* NF3 adsorbate on a bare hexagonal La2O3(0001) slab, coverage 0.83 per nm², reacted: split into NO (with O from the surface, on La and O) and 3 × F (on La), 3 F-N bonds opened: RPBE-D3//r2SCAN+rVV10 (remark: not checked against measurements; other products may be lower) reactive adsorption energy from the gas (negative if exothermic) -6.02 eV
* MgCp2 adsorbed on fluorinated rutile SnO2(110), with 4.7 terminal F and 4.7 bridging F per nm², coverage 0.78 per nm², reacted: its Mg on 2 F and 1 O, rearranged, and in the adsorbate 6 Mg-C bonds opened and 1 C-C bond formed: rev-vdW-DF2//r2SCAN+rVV10 (remark: not checked against measurements; electrons probably enter the slab's conduction band, so it's sensitive to the cell and method; depends on the slab's thickness; other products may be lower) reactive adsorption energy from the gas (negative if exothermic) -3.58 eV